Chevrel-phase TlMo6Se8 by r2SCAN (remark: metallic, and in good metals electrons carry most of the heat) => bulk over shear modulus 2.34, longitudinal sound speed 3.16 km/s, transverse sound speed 1.65 km/s, mean sound speed 1.84 km/s, Debye temperature 195 K, minimum lattice thermal conductivity 0.45 W/(m K)
ordered Ba0.5Ca0.5Ga2 (space group Immm) by r2SCAN => quadrupole coupling size (Ca) 0.273 MHz, highest NQR line (Ca) 0.058 MHz, field gradient Vzz (Ga) 4.59 ×10²¹ V/m², field gradient's asymmetry (Ga) 0.17, quadrupole coupling size (Ga) 19.0 MHz, highest NQR line (Ga) 9.54 MHz
Zr4Fe5Al (space group P4/mmm) by r2SCAN => states at the Fermi level per eV per atom of its element (Zr 4d) 0.30, states at the Fermi level per eV per atom of its element (Fe 3d) 0.29, states at the Fermi level per eV per atom of its element (Al 3p) 0.19
Na2LiGaI4 (space group P2/m) by r2SCAN + spin-orbit coupling => valence spin splitting 0.00 meV, valence spin splitting coefficient α 0.00 eV Å, conduction spin splitting 0.00 meV, conduction spin splitting coefficient α 0.00 eV Å